r2SCAN+U predicts that NiPd2F6 (Pbcn) has a theoretical density of 5.56 g cm⁻³.

r²SCAN predicts that Co2GeSi (P21) has a theoretical density of 8.06 g cm⁻³, an energy relative to the most stable decomposition products of 70 meV atom⁻¹, an E_coh of 4.72 eV per atom and a DOS at the Fermi level of 0.19 per eV per atom.

r²SCAN predicts that W2RuC (P63/mmc) has a theoretical density of 15.66 g cm⁻³, an energy relative to the most stable decomposition products of 233 meV atom⁻¹, an E_coh of 7.33 eV per atom and a DOS at the Fermi level of 0.57 per eV per atom.

r2SCAN+rVV10 gives CaGa2BiAs (P21/m) a theoretical density of 5.95 g cm⁻³, an energy relative to the most stable decomposition products of 45 meV atom⁻¹, an E_coh of 3.32 eV per atom and a DOS at the Fermi level of 0.01 per eV per atom.

r2SCAN+U+rVV10 gives BiCoMn2O6 (P2/c) a theoretical density of 7.40 g cm⁻³ and an energy relative to the most stable decomposition products of 43 meV atom⁻¹.

r²SCAN gives Cu2RuO3 (C2/m) a theoretical density of 6.72 g cm⁻³, an energy relative to the most stable decomposition products of 85 meV atom⁻¹, an E_coh of 4.54 eV per atom and a DOS at the Fermi level of 0.31 per eV per atom.

r²SCAN gives DyFe4Si2 (Pnnm) a theoretical density of 7.40 g cm⁻³, an energy relative to the most stable decomposition products of 20 meV atom⁻¹ and a DOS at the Fermi level of 0.42 per eV per atom.

r2SCAN+U gives CuInO3 (R3c) a theoretical density of 6.94 g cm⁻³ and an energy relative to the most stable decomposition products of 119 meV atom⁻¹.

r²SCAN gives K3MnGa2O6(OH)4 (Cm) a theoretical density of 2.66 g cm⁻³, an energy relative to the most stable decomposition products of 40 meV atom⁻¹ and an E_coh of 4.06 eV per atom.

r²SCAN gives BaCu3Ga5 (R-3m) a theoretical density of 6.90 g cm⁻³, an energy relative to the most stable decomposition products of 153 meV atom⁻¹, an E_coh of 3.28 eV per atom and a DOS at the Fermi level of 0.34 per eV per atom.

r²SCAN predicts that BaB3C2N (C2) has a theoretical density of 3.69 g cm⁻³, an energy relative to the most stable decomposition products of -6 meV atom⁻¹ and an E_coh of 6.46 eV per atom.

r2SCAN+rVV10 predicts that Bi2ZrSnS6 (P21/m) has a theoretical density of 5.77 g cm⁻³, an energy relative to the most stable decomposition products of 9 meV atom⁻¹ and an E_coh of 4.17 eV per atom.